{"formula": "bare Ir(111) surface", "case": "surface Ir atom (bonded to 9 Ir, and to Si of the adsorbate; 0.1 Å above the adsorbate-free surface's top heavy atom; one of 2 alike) beside the adsorbed product of the step SiMe3* → SiMe2* + Me* (earlier: SiMe3(NMe2) dissociates at its bond to NMe2), surface coverage 0.98 nm⁻²", "xc": "r²SCAN+rVV10", "remark": "the product may have lower forms", "shortest Ir-Ir bond distance [Å]": 2.70, "d_max(Ir–Ir) [Å]": 2.76, "distance from surface Ir to the bonded Si atom of the adsorbate [Å]": 2.37}